Calculated properties

We ran DD-PBE0 on HSE06 geometries on Sr on Al's site in wurtzite AlN in P63mc (charge +1, spin 1, about Cs symmetry, nucleus: Al with 4 N at 1.87 to 1.90 Å, 4.5 Å from the atom with the most spin, mean of 2 alike) (remark: the isotropic part lacks core polarization) and found that its ²⁷Al isotropic hyperfine coupling constant is 2.68 MHz and its axial part b of the aluminum-27 hyperfine interaction (A∥ = A_iso + 2b) is 0.89 MHz. When a pair made of C incorporated on the O sublattice and Ga incorporated on the Al sublattice in alpha-Al2O3 in R-3c (charge +3, spin 1/2, about C1 symmetry, nucleus: Al with 5 O at 1.76 to 2.08 Å and 1 C at 2.16 Å, 2.16 Å from the atom with the most spin) is calculated with DFT-HSE06 (remark: the isotropic part lacks core polarization), the ²⁷Al isotropic hyperfine coupling constant is 29.7 MHz and the axial part b of the aluminum-27 hyperfine interaction (A∥ = A_iso + 2b) is 5.16 MHz.